Q: What does r2SCAN meta-GGA give for Ba3IrO6 (Fm-3m)?
A: The energy above hull (E_hull) is 47 meV/atom, the energy of cohesion is 5.21 eV/atom, the mass per unit volume is 6.82 g/cm³ and the spin-orbit-corrected formation energy per atom is -2.187 eV/atom.